Calculated properties

Q: What does optB88-vdW give for NaLa2NbO6 (No. 146)?
A: The CBM effective mass is 2.87 mₑ.

Q: What does rMS-RPBEl give for VPb2Br6 (No. 12) (remark: doubtful)?
A: The CBM effective mass is 0.78 mₑ.

Q: What does LDA give for GeBi4STe6 (No. 164) (remark: doubtful: the gap is so narrow that the bands may be inverted)?
A: The CBM effective mass is 0.14 mₑ.

Task: estimate the r²SCAN+D3(BJ)+SOC result for BaSr2CaS4 (No. 65) (remark: doubtful).
Answer: CBM effective mass 0.43 mₑ

Task: estimate the r2SCAN result for Ba2YSbO6 (R-3).
Answer: CBM effective mass 0.43 mₑ

Task: estimate the PBEsol result for Mg6S2Te3Se (No. 8).
Answer: CBM effective mass 0.21 mₑ

Q: What does rVV10 give for InGaAl4Te6 (No. 8)?
A: The CBM effective mass is 0.19 mₑ.

Task: estimate the PBEsol result for BaSnZr2O6 (No. 44).
Answer: CBM effective mass 0.62 mₑ

Q: What does mBEEF give for Cd4SSe2Te (No. 115)?
A: The CBM effective mass is 0.11 mₑ.

Q: What does r2SCAN give for CsAlS2 (No. 15)?
A: The CBM effective mass is 0.34 mₑ.

Q: What does HSE06 give for Mg6HgSe3Te4 (R3m)?
A: The CBM effective mass is 0.17 mₑ.

Q: What does PBEsol give for AlB2PAs2 (No. 44)?
A: The CBM effective mass is 0.34 mₑ.